Computed values

Sr3Cu2O5 in Immm, no spin
functional: r2SCAN meta-GGA
ΔH_f: -2.1 eV per atom

Ti2TcCo in Fm-3m
functional: r2SCAN meta-GGA
highest magnetic moment on any atom: 1.00 μB
magnetic polarization J: 0.00 T
abs(P(E_F)): 0.00 %
magnetic energy difference ΔE = E_other − E_FM (lowest-energy other order): -27 meV per magnetic atom

Ca5La in P-6m2
functional: r2SCAN meta-GGA
volume per atom: 43 Å³/atom

BaRh2Si9 in C2/c
functional: r2SCAN meta-GGA
B_0: 119 GPa

Bi3FeO7 in P21
functional: r2SCAN+U
volume per atom: 14 Å³/atom

HfPdAl in Amm2
functional: r2SCAN meta-GGA
B_0: 154 GPa

Cs2RbYBr6 in Fm-3m
functional: r2SCAN+rVV10
magnetic moment per atom: 0.0 μ_B/atom

SrAg2V4O12 in P4/nbm
functional: HSE06 hybrid DFT
magnetic moment per atom: 0.0 μ_B/atom